Relaxed structures from a DFT study of interstitial H in amorphous Ga-Sn oxide (Ga:Sn = 1:1)

They can include metastable forms and reference structures, such as a clean host or a free molecule. Learned potentials proposed many of the starting structures, and made any amorphous part.

A periodic cell (Ga28HO98Sn28, charge +1), relaxed in HSE06:
155
Lattice="12.4724 0 0 0 12.4724 0 0 0 12.4724" pbc="T T T"
O 4.534 3.422 0.184
O 11.529 0.045 0.293
Ga 9.053 7.836 0.299
O 9.247 1.918 0.429
Sn 0.449 1.509 0.493
O 7.936 6.347 0.592
H 4.645 8.636 0.56
O 7.727 9.144 0.689
Ga 9.752 0.225 0.764
Ga 10.252 3.407 0.957
Ga 12.121 8.119 0.983
O 12.295 10.022 1.048
O 2.794 10.782 0.988
O 2.13 2.724 1.134
Ga 7.553 4.662 1.249
O 6.021 10.953 1.226
Ga 2.452 4.571 1.259
O 4.22 1.171 1.49
O 4.745 8.547 1.516
O 10.382 7.589 1.565
O 2.117 7.977 1.55
O 11.811 2.766 1.682
Ga 5.163 3.113 1.927
Ga 1.123 11.105 1.901
O 8.952 11.542 1.902
O 5.905 4.856 1.952
O 1.138 0.467 2.106
O 6.855 2.467 2.065
O 9.044 4.092 2.117
O 0.901 5.103 2.056
Ga 6.477 9.174 2.146
Sn 4.872 12.007 2.433
O 3.351 5.679 2.527
Ga 3.163 9.242 2.498
Ga 5.079 6.21 2.818
Ga 2.543 1.718 2.883
O 0.001 7.78 2.908
O 6.383 7.506 3.076
Sn 1.662 6.688 3.216
O 3.995 3.101 3.366
O 11.078 5.386 3.4
O 1.727 10.325 3.449
Sn 0.056 3.912 3.485
O 4.316 10.378 3.478
Sn 10.606 7.363 3.576
O 7.142 10.151 3.636
O 3.429 0.311 3.838
O 6.067 0.355 3.791
Ga 9.5 4.592 3.819
O 8.941 0.924 3.874
Sn 7.305 1.983 3.893
Sn 8.979 11.167 3.852
O 1.342 2.471 4.079
O 8.789 6.372 4.073
O 3.011 7.887 4.106
O 9.892 9.284 4.056
O 10.918 3.07 4.381
O 0.933 5.445 4.636
O 5.499 5.549 4.575
O 8.164 3.7 4.724
O 10.728 11.874 4.748
Ga 2.842 11.079 4.756
Ga 10.505 1.31 4.858
Sn 7 6.956 4.934
Ga 4.734 0.869 5.23
O 5.926 2.384 5.306
Sn 4.493 3.9 5.289
O 5.476 8.366 5.552
Sn 6.462 10.156 5.589
O 10.908 7.436 5.667
O 8.136 11.36 5.73
Ga 3.68 8.178 5.821
O 7.871 8.515 5.845
Ga 9.665 8.764 5.879
O 4.999 11.606 5.944
O 12.171 0.968 6.013
O 3.498 2.223 5.954
O 3.155 5.248 6.038
O 3.046 9.857 6.221
O 2.47 12.296 6.235
Sn 1.574 1.678 6.314
O 9.747 2.1 6.438
O 0.455 3.446 6.382
Ga 1.318 5.081 6.446
Ga 8.385 4.213 6.469
O 7.434 5.822 6.609
Sn 11.486 11.639 6.637
Ga 11.177 3.274 6.767
O 10.146 4.839 6.785
O 10.197 10.067 7.013
O 5.199 4.274 7.267
Ga 10.919 6.511 7.33
O 0.293 6.177 7.541
O 3.552 7.384 7.524
O 0.504 10.856 7.492
O 6.766 10.319 7.598
Sn 3.689 11.28 7.641
O 7.791 3.029 7.744
Sn 8.597 11.082 7.84
O 9.351 7.509 7.935
O 10.168 12.398 7.998
Sn 3.733 5.467 8.095
O 2.168 4.313 8.189
Ga 7.704 6.731 8.194
O 1.44 1.537 8.309
Sn 9.2 1.658 8.389
O 4.751 0.227 8.483
O 10.981 2.819 8.589
O 4.622 9.633 8.662
O 7.742 0.251 8.751
Sn 6.273 3.691 8.853
O 1.139 8.5 9.091
O 6.476 7.585 9.2
Ga 6.48 9.406 9.201
Ga 0.535 10.275 9.199
Sn 3.126 8.522 9.28
O 2.522 10.794 9.325
O 7.58 5.183 9.367
O 11.183 6.94 9.37
O 8.491 9.763 9.373
Sn 1.437 3.01 9.551
O 4.786 4.766 9.682
Sn 0.611 6.578 9.65
O 11.186 10.125 9.743
O 2.672 6.549 9.784
Sn 9.966 8.477 9.798
Sn 6 0.167 9.984
O 0.191 4.604 10
O 6.265 2.223 10.152
O 9.205 2.347 10.279
Sn 10.977 3.475 10.467
O 6.375 10.675 10.632
O 2.972 3.051 10.739
O 8.678 7.371 10.911
O 0.731 10.797 11.036
O 0.011 2.294 11.1
Sn 7.215 6.042 11.176
O 4.307 0.01 11.262
O 3.163 8.915 11.305
Sn 2.686 11.124 11.435
Ga 4.275 4.896 11.461
Ga 7.834 2.224 11.579
O 7.102 0.48 11.758
O 5.399 6.304 11.767
O 10.487 8.818 11.833
Sn 11.335 10.654 11.77
O 9.405 11.46 11.819
O 1.924 0.569 11.916
O 0.522 7.386 11.871
O 7.398 3.997 11.981
O 10.407 4.486 11.986
Sn 3.551 1.718 12.096
Ga 2.331 7.468 12.248
O 2.761 5.618 12.258
Sn 7.497 10.991 12.322

A periodic cell (Ga28HO98Sn28, charge +1), relaxed in r2SCAN:
155
Lattice="12.4724 0 0 0 12.4724 0 0 0 12.4724" pbc="T T T"
O 4.619 3.406 0.1
O 11.513 0.059 0.295
Ga 9.147 7.883 0.326
O 9.22 1.971 0.41
Sn 0.44 1.526 0.453
Ga 9.719 0.261 0.689
O 7.728 9.096 0.71
O 7.934 6.375 0.828
Ga 10.252 3.455 0.928
O 12.346 10.049 1.048
O 2.895 10.881 1.035
O 2.114 2.786 1.088
Ga 12.331 8.147 1.101
O 5.907 10.834 1.194
Ga 7.46 4.484 1.296
Ga 2.379 4.638 1.252
O 4.172 1.219 1.473
O 10.511 7.597 1.538
O 1.973 8.028 1.548
H 7.416 6.797 1.576
O 11.788 2.764 1.67
O 8.826 11.574 1.803
Ga 5.069 3.216 1.907
O 5.795 4.976 1.864
O 4.653 8.232 1.905
Ga 1.177 11.125 1.911
O 6.82 2.645 2.017
O 0.817 5.146 2.029
O 1.142 0.493 2.072
O 9.048 4.107 2.109
Ga 6.355 9.128 2.143
Sn 4.719 11.954 2.336
O 3.278 5.68 2.564
Ga 5.007 6.46 2.641
Ga 3.166 9.132 2.649
Ga 2.526 1.737 2.845
O 6.734 7.403 2.909
O 0.016 7.825 3.052
O 3.936 3.128 3.343
Sn 1.612 6.638 3.301
O 11.077 5.364 3.354
Sn 0.027 3.88 3.45
O 1.703 10.324 3.474
O 5.993 0.394 3.645
Sn 10.605 7.344 3.578
O 7.092 10.153 3.604
O 4.284 10.39 3.55
O 3.368 0.317 3.813
O 8.918 0.921 3.788
Sn 7.267 1.979 3.827
Ga 9.515 4.559 3.826
Sn 8.922 11.15 3.792
O 9.836 9.262 4.024
O 1.314 2.455 4.055
O 8.85 6.326 4.144
O 2.881 7.895 4.206
O 10.891 3.058 4.391
O 5.43 5.653 4.463
O 8.131 3.688 4.687
O 0.881 5.369 4.669
O 10.691 11.85 4.685
Ga 10.473 1.277 4.822
Ga 2.826 11.081 4.778
Sn 7.005 6.932 4.867
Ga 4.704 0.904 5.149
O 5.894 2.419 5.235
Sn 4.466 3.976 5.236
O 5.455 8.369 5.373
Sn 6.433 10.168 5.561
O 10.922 7.445 5.676
O 8.117 11.369 5.702
Ga 3.696 8.165 5.844
O 3.478 2.264 5.911
O 7.837 8.484 5.861
Ga 9.634 8.738 5.861
O 5.033 11.679 5.943
O 12.16 0.938 5.956
O 3.134 5.329 6.033
O 2.481 12.303 6.237
Sn 1.565 1.672 6.291
O 3.109 9.866 6.255
O 9.723 2.066 6.404
O 0.44 3.418 6.404
Ga 8.357 4.196 6.438
Ga 1.305 5.058 6.481
O 7.386 5.796 6.576
Sn 11.483 11.605 6.588
Ga 11.148 3.262 6.711
O 10.122 4.831 6.75
O 10.186 10.04 6.991
O 5.177 4.278 7.237
Ga 10.934 6.497 7.326
O 0.518 10.828 7.44
O 0.295 6.171 7.565
O 3.669 7.416 7.55
O 6.763 10.284 7.589
Sn 3.736 11.323 7.648
O 7.766 2.984 7.696
Sn 8.595 11.065 7.824
O 9.353 7.482 7.934
O 10.181 12.377 7.979
Sn 3.728 5.48 8.106
Ga 7.699 6.709 8.145
O 2.189 4.272 8.155
O 1.44 1.488 8.299
Sn 9.209 1.643 8.372
O 4.779 0.279 8.512
O 10.982 2.825 8.554
O 4.668 9.664 8.717
O 7.756 0.231 8.768
Sn 6.265 3.668 8.815
O 1.149 8.506 9.065
Ga 6.502 9.402 9.239
Ga 0.55 10.289 9.169
O 7.604 5.155 9.315
O 6.553 7.558 9.282
Sn 3.14 8.551 9.272
O 2.528 10.815 9.295
O 11.178 6.913 9.4
O 8.491 9.73 9.372
Sn 1.414 2.99 9.524
O 4.834 4.798 9.685
Sn 0.619 6.615 9.743
O 11.204 10.123 9.708
O 2.709 6.551 9.77
Sn 9.97 8.459 9.8
Sn 6.032 0.149 10.021
O 0.209 4.616 10.005
O 6.287 2.233 10.175
O 9.195 2.374 10.258
Sn 10.959 3.527 10.431
O 2.963 3.098 10.711
O 6.414 10.67 10.668
O 8.76 7.244 11.024
O 0.752 10.802 11.026
O 12.44 2.289 11.064
Sn 7.187 6.061 11.106
O 4.332 0.012 11.278
O 3.167 8.976 11.294
Sn 2.717 11.13 11.437
Ga 7.816 2.253 11.546
Ga 4.286 4.909 11.457
O 7.102 0.495 11.818
O 5.419 6.323 11.807
O 0.604 7.411 11.832
O 10.449 8.869 11.795
Sn 11.35 10.67 11.75
O 9.406 11.483 11.759
O 1.92 0.594 11.863
O 7.459 4.079 11.956
O 10.423 4.548 11.972
Sn 3.555 1.746 12.054
O 2.804 5.671 12.271
Ga 2.43 7.537 12.275
Sn 7.513 10.978 12.405

A periodic cell (Ga28HO98Sn28, charge +1), relaxed in HSE06:
155
Lattice="12.4724 0 0 0 12.4724 0 0 0 12.4724" pbc="T T T"
O 4.617 3.392 0.105
O 11.51 0.058 0.271
Ga 9.143 7.898 0.332
O 9.215 1.95 0.415
Sn 0.442 1.518 0.453
Ga 9.724 0.245 0.702
O 7.724 9.114 0.712
O 7.934 6.382 0.83
Ga 10.247 3.435 0.924
O 12.353 10.046 1.03
O 2.883 10.879 0.994
O 2.12 2.785 1.089
Ga 12.328 8.146 1.101
Ga 2.374 4.641 1.244
O 5.922 10.856 1.208
Ga 7.459 4.485 1.298
O 4.167 1.206 1.476
O 10.505 7.614 1.547
O 1.98 8.024 1.547
O 11.797 2.766 1.644
H 7.414 6.798 1.571
O 8.848 11.583 1.841
Ga 5.067 3.227 1.912
O 5.794 4.982 1.856
O 4.664 8.235 1.926
Ga 1.193 11.12 1.889
O 0.822 5.141 2.035
O 1.142 0.487 2.06
O 6.815 2.661 2.051
O 9.052 4.112 2.099
Ga 6.361 9.135 2.155
Sn 4.734 11.966 2.349
O 3.275 5.685 2.556
Ga 5.009 6.458 2.649
Ga 3.167 9.123 2.655
Ga 2.521 1.738 2.845
O 6.733 7.404 2.919
O 0.015 7.805 3.042
O 3.942 3.131 3.349
Sn 1.615 6.634 3.297
Sn 0.027 3.883 3.447
O 11.08 5.37 3.37
O 1.717 10.328 3.457
O 4.277 10.403 3.53
Sn 10.604 7.343 3.58
O 7.092 10.159 3.617
O 5.983 0.411 3.653
O 3.367 0.32 3.814
O 8.888 0.92 3.843
Sn 7.257 1.987 3.847
Ga 9.518 4.554 3.817
Sn 8.921 11.156 3.809
O 1.306 2.465 4.036
O 9.838 9.268 4.024
O 8.851 6.324 4.138
O 2.874 7.888 4.21
O 10.885 3.051 4.348
O 5.435 5.646 4.468
O 8.143 3.684 4.696
O 0.893 5.366 4.659
O 10.677 11.865 4.706
Ga 10.469 1.293 4.832
Ga 2.829 11.086 4.772
Sn 7.011 6.926 4.865
Ga 4.693 0.899 5.156
O 5.882 2.419 5.242
Sn 4.463 3.969 5.238
O 5.458 8.371 5.381
Sn 6.437 10.158 5.567
O 10.908 7.453 5.673
O 8.115 11.347 5.709
Ga 3.698 8.169 5.844
O 3.464 2.263 5.904
O 7.839 8.475 5.851
Ga 9.631 8.754 5.851
O 5.034 11.665 5.937
O 12.176 0.926 5.952
O 3.133 5.301 6.039
O 3.108 9.869 6.247
O 2.495 12.304 6.245
Sn 1.564 1.664 6.309
O 9.748 2.086 6.42
O 0.439 3.413 6.39
Ga 8.372 4.205 6.441
Ga 1.3 5.054 6.474
O 7.396 5.801 6.576
Sn 11.469 11.617 6.593
Ga 11.159 3.276 6.755
O 10.132 4.837 6.765
O 10.174 10.053 6.985
O 5.174 4.278 7.24
Ga 10.933 6.513 7.324
O 0.491 10.839 7.447
O 3.657 7.401 7.545
O 0.289 6.164 7.56
O 6.767 10.276 7.587
Sn 3.739 11.307 7.643
O 7.778 3.001 7.705
Sn 8.588 11.064 7.825
O 9.355 7.478 7.951
O 10.16 12.385 7.964
Sn 3.722 5.473 8.1
Ga 7.701 6.716 8.145
O 2.18 4.284 8.164
O 1.431 1.523 8.306
Sn 9.199 1.645 8.373
O 4.789 0.245 8.506
O 10.975 2.82 8.571
O 4.655 9.645 8.703
O 7.754 0.231 8.76
Sn 6.264 3.678 8.809
O 1.152 8.508 9.063
Ga 6.496 9.403 9.233
Ga 0.546 10.286 9.166
O 7.586 5.161 9.318
O 6.566 7.569 9.279
Sn 3.132 8.543 9.268
O 2.534 10.815 9.291
O 11.194 6.949 9.39
O 8.496 9.733 9.365
Sn 1.428 3.008 9.537
O 4.811 4.778 9.673
Sn 0.618 6.615 9.732
O 11.203 10.119 9.722
O 2.692 6.555 9.757
Sn 9.966 8.464 9.805
Sn 6.029 0.156 10.015
O 0.203 4.616 9.997
O 6.304 2.235 10.149
O 9.209 2.354 10.257
Sn 10.975 3.502 10.438
O 2.962 3.086 10.726
O 6.415 10.681 10.657
O 8.762 7.245 11.031
O 0.748 10.817 11.012
O 12.464 2.298 11.07
Sn 7.213 6.047 11.112
O 4.319 0.027 11.26
O 3.152 8.972 11.278
Sn 2.709 11.137 11.419
Ga 7.829 2.246 11.535
Ga 4.299 4.897 11.457
Sn 11.353 10.666 11.747
O 7.102 0.491 11.797
O 5.446 6.298 11.783
O 0.601 7.399 11.835
O 10.444 8.874 11.792
O 9.397 11.459 11.794
O 1.92 0.596 11.869
O 7.47 4.073 11.96
O 10.415 4.514 11.959
Sn 3.547 1.74 12.069
O 2.823 5.673 12.272
Ga 2.42 7.536 12.27
Sn 7.498 10.98 12.392

A periodic cell (Ga28HO98Sn28, charge +1), relaxed in r2SCAN:
155
Lattice="12.4724 0 0 0 12.4724 0 0 0 12.4724" pbc="T T T"
O 4.697 3.415 0.06
O 11.539 0.056 0.297
Ga 9.078 7.825 0.263
O 7.912 6.311 0.36
Sn 0.462 1.528 0.468
O 9.259 1.906 0.478
O 7.717 9.077 0.687
Ga 9.764 0.198 0.763
Ga 10.238 3.437 0.965
Ga 12.14 8.134 0.987
O 2.918 10.905 1.037
O 2.165 2.781 1.101
O 12.34 10.041 1.066
O 5.932 10.82 1.206
Ga 2.421 4.63 1.323
Ga 7.501 4.774 1.251
O 4.221 1.219 1.469
O 10.379 7.541 1.538
O 2.057 8.041 1.597
O 11.803 2.779 1.664
O 5.803 4.972 1.838
O 8.868 11.513 1.843
Ga 5.136 3.194 1.925
O 4.712 8.229 1.922
Ga 1.194 11.101 1.919
O 0.837 5.13 2.048
O 1.161 0.485 2.073
O 6.84 2.59 2.065
O 9.013 4.192 2.07
Ga 6.426 9.058 2.152
Sn 4.746 11.942 2.341
O 3.306 5.697 2.598
Ga 5.058 6.457 2.649
Ga 3.222 9.113 2.679
Ga 2.544 1.739 2.855
O 12.436 7.805 2.928
O 6.765 7.365 2.966
O 3.957 3.132 3.333
O 11.068 5.351 3.34
Sn 1.602 6.684 3.258
Sn 0.038 3.9 3.478
O 1.714 10.321 3.486
Sn 10.588 7.332 3.576
O 7.114 10.126 3.607
O 4.298 10.391 3.576
O 6.006 0.345 3.685
O 3.381 0.319 3.808
O 8.94 0.904 3.799
Sn 7.275 1.943 3.85
Ga 9.503 4.549 3.815
Sn 8.946 11.126 3.817
O 1.327 2.466 4.058
O 9.842 9.245 4.05
O 8.873 6.306 4.219
O 2.866 7.9 4.231
O 10.889 3.051 4.368
O 5.462 5.614 4.479
O 8.142 3.669 4.698
O 0.874 5.429 4.666
O 10.713 11.848 4.705
Ga 10.483 1.279 4.834
Ga 2.827 11.086 4.782
Sn 7.009 6.927 4.897
Ga 4.708 0.889 5.157
Sn 4.495 3.957 5.235
O 5.908 2.387 5.265
O 5.442 8.358 5.414
Sn 6.404 10.166 5.533
O 10.963 7.452 5.672
O 8.097 11.389 5.688
O 3.485 2.261 5.909
Ga 3.677 8.168 5.864
O 7.832 8.491 5.89
Ga 9.64 8.71 5.89
O 4.999 11.662 5.94
O 12.161 0.959 5.984
O 3.145 5.303 6.03
O 2.464 12.31 6.237
Sn 1.573 1.687 6.298
O 3.079 9.866 6.267
O 9.728 2.091 6.412
O 0.445 3.441 6.382
Ga 8.393 4.2 6.433
Ga 1.309 5.083 6.463
O 7.401 5.786 6.606
Sn 11.506 11.606 6.597
Ga 11.164 3.266 6.737
O 10.152 4.841 6.772
O 10.191 10.054 6.977
O 5.206 4.259 7.241
Ga 10.967 6.508 7.319
O 0.531 10.828 7.463
O 0.32 6.181 7.581
O 3.641 7.401 7.565
O 6.726 10.34 7.556
Sn 3.713 11.313 7.648
O 7.83 3.054 7.762
Sn 8.579 11.105 7.754
O 9.381 7.511 7.897
O 10.181 12.39 7.96
Sn 3.737 5.457 8.071
Ga 7.749 6.717 8.143
O 2.182 4.273 8.162
O 1.444 1.514 8.312
Sn 9.221 1.648 8.38
O 4.758 0.275 8.493
O 10.988 2.827 8.575
O 7.748 0.255 8.738
O 4.652 9.656 8.71
Sn 6.297 3.695 8.85
O 1.162 8.516 9.101
O 6.507 7.599 9.205
Ga 6.507 9.458 9.184
Ga 0.586 10.312 9.197
Sn 3.153 8.524 9.306
O 8.499 9.793 9.291
O 2.536 10.833 9.319
O 7.577 5.232 9.415
O 11.184 6.959 9.395
Sn 1.417 3.011 9.541
O 4.823 4.795 9.661
O 11.221 10.19 9.725
O 2.704 6.523 9.796
Sn 0.619 6.626 9.757
Sn 10.008 8.548 9.752
Sn 6.021 0.151 9.988
O 0.193 4.631 10.024
O 6.292 2.212 10.159
O 9.226 2.318 10.292
Sn 10.965 3.518 10.454
O 6.405 10.664 10.646
O 2.954 3.163 10.762
O 8.65 7.555 10.861
Sn 7.014 6.427 10.992
O 12.462 2.303 11.08
O 0.774 10.804 11.057
O 4.346 0.029 11.267
O 3.166 8.97 11.317
Ga 4.123 4.91 11.375
Sn 2.738 11.139 11.45
Ga 7.914 2.089 11.596
O 5.244 6.355 11.737
O 7.097 0.436 11.808
O 1.939 0.621 11.85
O 10.57 8.807 11.831
Sn 11.373 10.667 11.777
O 9.417 11.446 11.802
O 0.598 7.409 11.868
O 10.303 4.496 11.968
Sn 3.579 1.755 12.07
H 6.247 3.59 12.125
O 7.224 3.79 12.066
O 2.724 5.654 12.309
Ga 2.425 7.544 12.332
Sn 7.504 10.946 12.393

A periodic cell (Ga28HO98Sn28, charge +1), relaxed in HSE06:
155
Lattice="12.4724 0 0 0 12.4724 0 0 0 12.4724" pbc="T T T"
O 4.697 3.404 0.07
O 11.536 0.055 0.269
O 7.923 6.304 0.327
Ga 9.066 7.84 0.268
Sn 0.465 1.517 0.468
O 9.258 1.877 0.491
O 7.705 9.091 0.686
Ga 9.772 0.173 0.782
Ga 10.234 3.411 0.966
Ga 12.102 8.134 0.964
O 12.347 10.037 1.046
O 2.904 10.904 0.993
O 2.173 2.779 1.102
Ga 7.508 4.78 1.231
O 5.953 10.849 1.22
Ga 2.417 4.632 1.311
O 4.215 1.205 1.474
O 11.816 2.778 1.637
O 10.354 7.554 1.551
O 2.081 8.033 1.601
O 5.818 4.981 1.834
Ga 5.141 3.212 1.935
O 4.729 8.235 1.944
Ga 1.21 11.092 1.899
O 8.91 11.511 1.892
O 1.161 0.476 2.062
O 6.832 2.594 2.101
O 9.016 4.197 2.056
O 0.842 5.124 2.051
Ga 6.434 9.068 2.17
Sn 4.764 11.958 2.356
O 3.307 5.698 2.586
Ga 5.062 6.457 2.654
Ga 3.229 9.105 2.687
Ga 2.54 1.741 2.856
O 12.43 7.785 2.9
O 6.766 7.369 2.98
Sn 1.604 6.684 3.242
O 3.966 3.135 3.341
O 11.071 5.356 3.353
Sn 0.038 3.904 3.474
O 1.729 10.325 3.471
Sn 10.59 7.331 3.579
O 7.117 10.132 3.624
O 4.293 10.406 3.555
O 5.996 0.359 3.7
O 3.379 0.323 3.811
Ga 9.503 4.544 3.801
Sn 8.953 11.129 3.842
O 8.908 0.9 3.862
Sn 7.264 1.949 3.873
O 1.32 2.477 4.041
O 9.845 9.248 4.057
O 8.877 6.304 4.212
O 2.86 7.893 4.233
O 10.881 3.04 4.312
O 5.465 5.609 4.485
O 8.155 3.665 4.707
O 0.885 5.432 4.651
O 10.705 11.865 4.728
Ga 10.478 1.298 4.845
Ga 2.829 11.093 4.774
Sn 7.016 6.919 4.894
Ga 4.698 0.886 5.167
Sn 4.492 3.953 5.238
O 5.895 2.389 5.275
O 5.445 8.361 5.419
Sn 6.408 10.156 5.54
O 10.951 7.457 5.671
O 8.097 11.363 5.699
O 3.471 2.262 5.904
Ga 3.679 8.172 5.863
O 7.833 8.475 5.889
Ga 9.638 8.722 5.886
O 4.999 11.647 5.935
O 12.174 0.956 5.99
O 3.142 5.276 6.036
O 2.474 12.311 6.245
Sn 1.573 1.682 6.317
O 3.076 9.869 6.257
O 9.752 2.118 6.428
O 0.444 3.44 6.369
Ga 8.413 4.202 6.436
Ga 1.304 5.084 6.45
O 7.413 5.786 6.602
Sn 11.491 11.621 6.605
Ga 11.181 3.278 6.786
O 10.164 4.846 6.791
O 10.181 10.067 6.974
O 5.203 4.265 7.245
Ga 10.967 6.521 7.318
O 0.504 10.845 7.474
O 0.315 6.176 7.576
O 3.632 7.389 7.559
O 6.729 10.33 7.554
Sn 3.713 11.296 7.641
O 7.84 3.071 7.774
Sn 8.572 11.105 7.756
O 9.383 7.512 7.912
O 10.158 12.401 7.945
Sn 3.729 5.453 8.066
Ga 7.75 6.726 8.131
O 2.174 4.288 8.173
O 1.436 1.551 8.32
Sn 9.209 1.652 8.382
O 4.764 0.24 8.485
O 10.977 2.821 8.596
O 7.743 0.257 8.727
O 4.637 9.635 8.697
Sn 6.293 3.707 8.844
O 1.159 8.519 9.097
O 6.524 7.61 9.204
Ga 6.497 9.464 9.178
Ga 0.581 10.311 9.195
Sn 3.14 8.518 9.302
O 8.502 9.799 9.285
O 2.541 10.831 9.315
O 7.557 5.245 9.412
O 11.198 6.991 9.386
Sn 1.434 3.03 9.557
O 4.803 4.785 9.651
Sn 0.616 6.624 9.745
O 11.216 10.184 9.742
O 2.684 6.532 9.782
Sn 10.004 8.555 9.755
Sn 6.014 0.166 9.978
O 0.185 4.63 10.016
O 6.298 2.216 10.128
O 9.242 2.29 10.296
Sn 10.984 3.489 10.464
O 6.399 10.676 10.631
O 2.961 3.152 10.776
O 8.647 7.585 10.866
Sn 7.025 6.446 10.974
O 0.768 10.824 11.04
O 0.017 2.312 11.086
O 4.333 0.048 11.249
O 3.146 8.965 11.3
Ga 4.143 4.902 11.381
Sn 2.728 11.149 11.432
Ga 7.934 2.071 11.596
O 5.268 6.342 11.715
O 7.099 0.428 11.78
O 10.583 8.804 11.842
Sn 11.377 10.664 11.775
O 9.406 11.414 11.841
O 1.941 0.625 11.855
O 0.589 7.395 11.87
O 10.297 4.453 11.959
Sn 3.574 1.751 12.088
H 6.255 3.559 12.133
O 7.225 3.753 12.08
O 2.742 5.657 12.304
Ga 2.409 7.546 12.328
Sn 7.482 10.943 12.37

A periodic cell (Ga28HO98Sn28, charge -1), relaxed in r2SCAN:
155
Lattice="12.4724 0 0 0 12.4724 0 0 0 12.4724" pbc="T T T"
O 4.476 3.524 0.212
O 11.497 0.029 0.307
Ga 9.123 7.89 0.348
Sn 0.451 1.486 0.501
O 9.096 1.781 0.643
O 8.408 6.171 0.575
Ga 9.72 0.123 0.826
O 7.726 9.085 0.767
Ga 10.249 3.278 0.876
O 2.122 2.753 1.131
O 12.365 10.05 1.129
O 2.93 10.845 1.091
Ga 2.53 4.613 1.225
Ga 12.339 8.155 1.176
O 5.935 10.817 1.23
Ga 7.593 4.658 1.347
O 4.231 1.214 1.465
O 10.511 7.715 1.615
O 2.006 8.036 1.587
O 11.81 2.697 1.734
O 5.885 5.028 1.856
O 4.696 8.234 1.918
Ga 5.139 3.278 1.952
O 0.93 5.093 2.019
Ga 1.214 11.116 1.962
O 8.989 11.415 1.963
O 1.145 0.474 2.138
O 6.838 2.658 2.088
O 9.126 4.019 2.121
Ga 6.416 9.09 2.195
Sn 4.752 11.956 2.352
O 3.361 5.673 2.585
Ga 5.083 6.48 2.679
Ga 3.209 9.129 2.674
Ga 2.545 1.756 2.87
O 6.748 7.409 3.018
O 0.053 7.784 3.099
O 11.123 5.378 3.346
Sn 1.667 6.602 3.297
O 3.97 3.13 3.367
Sn 0.041 3.868 3.447
O 1.73 10.31 3.517
Sn 10.619 7.342 3.628
O 4.312 10.395 3.58
O 6.003 0.397 3.682
O 7.103 10.151 3.655
O 3.383 0.329 3.815
Ga 9.578 4.511 3.835
O 8.92 0.918 3.928
Sn 7.288 1.989 3.872
Sn 8.963 11.129 3.904
O 1.335 2.454 4.108
O 9.86 9.246 4.137
O 8.896 6.289 4.175
O 2.908 7.876 4.22
O 10.881 3.054 4.328
O 5.449 5.617 4.505
O 8.17 3.678 4.733
O 0.916 5.357 4.679
Ga 2.85 11.1 4.796
O 10.693 11.875 4.788
Ga 10.481 1.346 4.938
Sn 7.039 6.898 4.918
Ga 4.712 0.922 5.156
O 5.905 2.421 5.288
Sn 4.472 3.978 5.292
O 5.431 8.354 5.442
Sn 6.371 10.163 5.563
O 10.932 7.439 5.744
O 8.063 11.399 5.732
O 3.477 2.26 5.938
Ga 3.668 8.175 5.88
O 7.819 8.484 5.913
O 4.943 11.682 5.927
O 12.134 0.965 6.026
Ga 9.623 8.711 5.959
O 3.112 5.292 6.099
O 2.402 12.314 6.24
Sn 1.54 1.709 6.295
O 3.055 9.875 6.266
O 0.386 3.453 6.415
O 9.772 2.199 6.541
Ga 8.407 4.126 6.507
Ga 1.278 5.078 6.519
O 7.439 5.743 6.564
Sn 11.471 11.623 6.66
O 10.135 4.844 6.901
O 10.143 10.07 7.044
Ga 11.192 3.317 7.061
O 5.134 4.284 7.304
Ga 10.902 6.518 7.395
O 0.485 10.803 7.501
O 0.252 6.151 7.647
O 3.507 7.401 7.559
O 6.66 10.403 7.567
Sn 3.645 11.356 7.662
O 7.734 2.966 7.795
Sn 8.518 11.147 7.782
O 9.315 7.496 7.971
O 10.124 12.426 7.984
Ga 7.613 6.738 8.114
Sn 3.68 5.475 8.196
O 1.363 1.544 8.289
O 2.089 4.32 8.25
O 4.716 0.31 8.496
Sn 9.201 1.681 8.52
O 4.563 9.731 8.682
O 7.7 0.267 8.795
O 10.977 2.84 8.837
Sn 6.186 3.647 8.89
O 6.285 7.646 8.859
O 1.108 8.518 9.136
Ga 6.435 9.409 9.143
O 7.424 5.199 9.245
Ga 0.528 10.307 9.246
Sn 3.103 8.561 9.273
O 8.422 9.837 9.309
O 2.458 10.879 9.34
O 11.181 7.062 9.447
Sn 1.311 2.987 9.604
O 4.704 4.713 9.772
Sn 0.609 6.606 9.816
O 2.697 6.592 9.831
Sn 9.903 8.599 9.79
O 11.164 10.236 9.768
Sn 5.965 0.146 10.006
H 10.247 5.932 10.119
O 0.171 4.654 10.243
O 6.203 2.205 10.256
O 9.156 2.206 10.436
O 9.711 5.192 10.5
O 6.315 10.622 10.622
O 2.938 2.925 10.664
Sn 10.853 3.532 10.834
O 8.509 7.631 10.896
O 0.032 2.23 11.114
O 0.755 10.716 11.121
Sn 7.737 5.795 11.156
O 3.182 8.991 11.306
O 4.312 12.462 11.292
Sn 2.721 11.113 11.482
Ga 4.599 5.092 11.588
Ga 7.795 2.09 11.706
O 5.906 6.286 11.716
O 7.02 0.384 11.833
O 10.502 8.816 11.813
Sn 11.351 10.636 11.834
O 0.621 7.378 11.913
O 9.358 11.389 11.863
O 1.936 0.514 11.977
Sn 3.546 1.745 12.084
O 7.522 3.891 12.079
O 3.024 5.772 12.328
Ga 2.448 7.561 12.308
Sn 7.432 10.876 12.322
